DFT results

- GeH$_{3}$Rb in No. 11: HSE volume per atom 19.5 A^3/atom
- LaLi$_{4}$O$_{8}$Sb$_{3}$ in No. 107: SevenNet-0 (machine-learned potential) frequency of the highest optical mode at Γ in the computed cell 727.7 cm^-1
- Cu$_{2}$Sc$_{2}$Sn in No. 65, (110) facet, film thickness 11.8 Å: LDA DOS within ~0.2 eV of E$_{F}$ 0.769 states/eV per atom
- α-SrSiO3 in C2/c, Nb substituting for Si (site 2 of 2), 1 in 6: GGA-PBEsol total spin moment m$_{s}$ of the cell 1 μB
- GeNi$_{3}$Si$_{2}$Ti$_{3}$, (10$\bar{1}$0) thin film, ~10 Å thick, indexed on the ordered crystal's axes: HISS DOS within ~0.2 eV of E$_{F}$ 0.344 states/eV per atom
- Co8N in Fm-3m: PBEsol+DMFT maximum dynamically screened moment of a d shell in the paramagnetic state 1.299 μB, largest instantaneous d-shell magnetic moment 1.783 μB
- Hf$_{4}$O$_{4}$TiZr$_{3}$ in No. 8: r²SCAN ΔE$_{f}$ -1.92 eV per atom
- Hf6VCN6 in I4/mmm, F substituting for N (site 1 of 3), 16.7% F: HSE DOS within ~0.4 eV of E$_{F}$ 0.269 states/eV per atom